DFT results

DFT-PBEsol predicts that a 2D sheet of Sn₃HfSe₃S₅ (remark: doubtful: the cell and its end members may not have kept one structure) has an energy of mixing from HfSn3Se8 and HfSn3S8 as such sheets of 8.055 meV/atom.